DFT results

Formula	Space group	Functional	Result
orthorhombic AgAl2	Pmmn, no. 59	r²SCAN	main component V_zz of the EFG tensor at Ag 1.05 ×10²¹ V/m²; EFG asymmetry parameter η at the Ag site 0.81
tetragonal Cu2HgF8	P4/mcc, no. 124	r²SCAN	main component V_zz of the EFG tensor at Cu -23.6 ×10²¹ V/m²; EFG asymmetry parameter η at the Cu site 0.03; unsigned quadrupole coupling constant (QCC) of Cu 126 MHz; frequency of the uppermost Cu NQR line 62.8 MHz; main component V_zz of the EFG tensor at F 20.4 ×10²¹ V/m²; EFG asymmetry parameter η at the F site 0.29
orthorhombic CeRhGe	Pnma, no. 62	r²SCAN	main component V_zz of the EFG tensor at Rh -2.13 ×10²¹ V/m²; EFG asymmetry parameter η at the Rh site 0.80; main component V_zz of the EFG tensor at Ge -4.81 ×10²¹ V/m²; EFG asymmetry parameter η at the Ge site 0.77; unsigned quadrupole coupling constant (QCC) of Ge 22.8 MHz; frequency of the uppermost Ge NQR line 3.61 MHz
hexagonal MgIrB	P-6m2, no. 187	r²SCAN	orbital-resolved DOS at E_F for Ir 5d (eV⁻¹ per Ir atom) 0.26; orbital-resolved DOS at E_F for B 2p (eV⁻¹ per B atom) 0.20